Ti₂Ni₉Ga (P4/mmm); r²SCAN; mean Bader basin volume (Ti) 8.8 Å³; mean Bader basin volume (Ni) 11.8 Å³; mean Bader basin volume (Ga) 11.0 Å³
MgAg₁₄Au (Amm2); r²SCAN; mean Bader basin volume (Mg) 6.2 Å³; mean Bader basin volume (Ag) 17.8 Å³; mean Bader basin volume (Au) 22.2 Å³
SrPtBr₄ (I4̄m2); r2SCAN+rVV10; mean Bader basin volume (Sr) 19.3 Å³; mean Bader basin volume (Pt) 27.4 Å³; mean Bader basin volume (Br) 35.5 Å³
TlBa2YO5 (Cmc21); r²SCAN; mean Bader basin volume (Tl) 17.9 Å³; mean Bader basin volume (Ba) 23.0 Å³; mean Bader basin volume (Y) 12.8 Å³; mean Bader basin volume (O) 15.2 Å³
YAu (Cmcm); r²SCAN; mean Bader basin volume (Y) 16.1 Å³; mean Bader basin volume (Au) 31.5 Å³
Li₄Ge (P2₁3); r²SCAN; mean Bader basin volume (Li) 4.1 Å³; mean Bader basin volume (Ge) 64.4 Å³
Ba₄Zn (I4/mmm); r²SCAN; mean Bader basin volume (Ba) 54.2 Å³; mean Bader basin volume (Zn) 45.8 Å³
TiNbSnC (P6₃mc); r²SCAN; mean Bader basin volume (Ti) 9.8 Å³; mean Bader basin volume (Nb) 14.0 Å³; mean Bader basin volume (Sn) 24.6 Å³; mean Bader basin volume (C) 12.6 Å³
Pt₁₂In₃Bi (P4/mmm); r²SCAN; mean Bader basin volume (Pt) 17.4 Å³; mean Bader basin volume (In) 12.8 Å³; mean Bader basin volume (Bi) 16.4 Å³
Sm₂Fe₂O₃Se₂ (I4/mmm); r²SCAN; mean Bader basin volume (Sm) 16.5 Å³; mean Bader basin volume (Fe) 10.5 Å³; mean Bader basin volume (O) 12.6 Å³; mean Bader basin volume (Se) 28.1 Å³
Rh₃ZnIn₂ (P4/mmm); r²SCAN; mean Bader basin volume (Rh) 17.4 Å³; mean Bader basin volume (Zn) 11.1 Å³; mean Bader basin volume (In) 14.4 Å³
AgIn₆Sn₃ (P2₁/m); r²SCAN; mean Bader basin volume (Ag) 22.0 Å³; mean Bader basin volume (In) 25.4 Å³; mean Bader basin volume (Sn) 30.0 Å³
CaInSb (I4/mmm); r2SCAN+rVV10; mean Bader basin volume (Ca) 15.2 Å³; mean Bader basin volume (In) 26.4 Å³; mean Bader basin volume (Sb) 43.5 Å³
Ti₆RhBi₂ (P6̄2m); r²SCAN; mean Bader basin volume (Ti) 13.4 Å³; mean Bader basin volume (Rh) 26.8 Å³; mean Bader basin volume (Bi) 31.5 Å³
Sc₄BiSbSe₂ (P2/m); r²SCAN; mean Bader basin volume (Sc) 12.1 Å³; mean Bader basin volume (Bi) 38.0 Å³; mean Bader basin volume (Sb) 37.2 Å³; mean Bader basin volume (Se) 31.1 Å³
Sr₂RuRhSi₂ (P4̄m2); r²SCAN; mean Bader basin volume (Sr) 26.1 Å³; mean Bader basin volume (Ru) 20.6 Å³; mean Bader basin volume (Rh) 20.4 Å³; mean Bader basin volume (Si) 27.9 Å³
Sc₃PtIn₂ (Cmmm); r²SCAN; mean Bader basin volume (Sc) 12.1 Å³; mean Bader basin volume (Pt) 30.6 Å³; mean Bader basin volume (In) 29.1 Å³
Ba₃Y₄O₉ (R32); r²SCAN; mean Bader basin volume (Ba) 25.6 Å³; mean Bader basin volume (Y) 12.8 Å³; mean Bader basin volume (O) 16.1 Å³
Nb3Mo (P4/mmm); r²SCAN; mean Bader basin volume (Nb) 16.6 Å³; mean Bader basin volume (Mo) 19.3 Å³
NaFeCmWO₆ (P2₁); r2SCAN+U; mean Bader basin volume (Na) 8.2 Å³; mean Bader basin volume (Fe) 9.4 Å³; mean Bader basin volume (Cm) 16.0 Å³; mean Bader basin volume (W) 8.7 Å³; mean Bader basin volume (O) 13.0 Å³
Rb2AgAsCl6 (Fm-3m); r2SCAN+rVV10; mean Bader basin volume (Rb) 28.9 Å³; mean Bader basin volume (Ag) 17.5 Å³; mean Bader basin volume (As) 13.8 Å³; mean Bader basin volume (Cl) 29.9 Å³
RhGa3 (P42/mnm); r²SCAN; mean Bader basin volume (Rh) 18.4 Å³; mean Bader basin volume (Ga) 16.9 Å³
ZnFe₂F₆ (P2₁/c); r2SCAN+U; mean Bader basin volume (Zn) 8.6 Å³; mean Bader basin volume (Fe) 9.9 Å³; mean Bader basin volume (F) 14.3 Å³
Sr₂Ir₂InSi (P4mm); r²SCAN; mean Bader basin volume (Sr) 22.1 Å³; mean Bader basin volume (Ir) 23.9 Å³; mean Bader basin volume (In) 31.4 Å³; mean Bader basin volume (Si) 22.6 Å³
K2MgHfTe4 (P2/m); r2SCAN+rVV10; mean Bader basin volume (K) 22.1 Å³; mean Bader basin volume (Mg) 6.8 Å³; mean Bader basin volume (Hf) 15.3 Å³; mean Bader basin volume (Te) 47.3 Å³
Rb₂SiCl₅F (I4mm); r2SCAN+rVV10; mean Bader basin volume (Rb) 26.6 Å³; mean Bader basin volume (Si) 3.9 Å³; mean Bader basin volume (Cl) 29.3 Å³; mean Bader basin volume (F) 17.4 Å³
ZrTi2Ni2Pd2As4 (Pm); r²SCAN; mean Bader basin volume (Zr) 13.5 Å³; mean Bader basin volume (Ti) 10.5 Å³; mean Bader basin volume (Ni) 13.0 Å³; mean Bader basin volume (Pd) 17.5 Å³; mean Bader basin volume (As) 20.3 Å³
SrPd3Te (I4mm); r²SCAN; mean Bader basin volume (Sr) 18.9 Å³; mean Bader basin volume (Pd) 21.4 Å³; mean Bader basin volume (Te) 25.7 Å³
Ca₂ScHfBi₄ (P2/m); r2SCAN+rVV10; mean Bader basin volume (Ca) 15.2 Å³; mean Bader basin volume (Sc) 12.9 Å³; mean Bader basin volume (Hf) 17.3 Å³; mean Bader basin volume (Bi) 44.1 Å³
MgSc5S6 (C2/m); r²SCAN; mean Bader basin volume (Mg) 5.4 Å³; mean Bader basin volume (Sc) 10.8 Å³; mean Bader basin volume (S) 25.4 Å³
Nb₅Ni (Cmmm); r²SCAN; mean Bader basin volume (Nb) 17.0 Å³; mean Bader basin volume (Ni) 15.9 Å³
Cs2LiFeH6 (P-3m1); r²SCAN; mean Bader basin volume (Cs) 38.4 Å³; mean Bader basin volume (Li) 3.4 Å³; mean Bader basin volume (Fe) 11.5 Å³; mean Bader basin volume (H) 11.3 Å³